With r²SCAN+rVV10, we obtain for 2H-molybdenum diselenide (space group P6_3/mmc) a ΔE_vac across an isolated layer of 0.00 eV.